Computed values

According to GGA-PBEsol, BaMoO₆SrZn (F4̄3m) has an E_f of -2.43 eV/atom.
At the GGA-PBEsol level, AgCuO₂ (Pmna) shows an E_f of -0.37 eV/atom.
At the AM05 level, Ag₂Sb (Fm3̄m) (remark: doubtful: it includes the strain energy of another functional's geometry) shows an E_f of 0.13 eV/atom.
At the MS2 level, Cl₆CsInK₂ (R3̄) (remark: doubtful: it includes the strain energy of another functional's geometry) shows an E_f of -1.80 eV/atom.
According to revTPSS, NaRhSe₂ (R3m) has an E_f of -0.68 eV/atom.
According to r²SCAN, InLaO₃ (P2₁/m) has an E_f of -2.77 eV/atom.
At the r²SCAN level, SnSiGe2 (P-4m2) (remark: doubtful: it includes the strain energy of another functional's geometry) shows an E_f of 0.07 eV/atom.
According to GGA-PBEsol, NTi₆ (Cmmm) has an E_f of -0.60 eV/atom.
At the HSE06 level, Fe₃OsRu₂Ta₃Zn₃ (Imm2) (remark: doubtful) shows an E_f of -0.13 eV/atom.
According to r²SCAN, MgGa2SnN4 (I-42m) (remark: doubtful: two programs disagree under PBEsol) has an E_f of -0.53 eV/atom.
At the PET-OMat-S (machine-learned potential) level, ordered Ge₀.₆₂₅Si₀.₃₇₅ (Cm) shows an E_f of 0.02 eV/atom.
At the r²SCAN level, Cl₆MnNa₂Sn (R3) shows an E_f of -1.65 eV/atom.
At the HSE06 level, N₂VW₂Zr (Amm2) shows an E_f of -0.52 eV/atom.
According to AM05, AlIn₂MgSr₂ (Cm) has an E_f of -0.38 eV/atom.
According to r²SCAN, Al₄Ga₂N₅P (P3m1) has an E_f of -1.00 eV/atom.
At the GGA-PBEsol level, VCu2 (P6/mmm) shows an E_f of 0.06 eV/atom.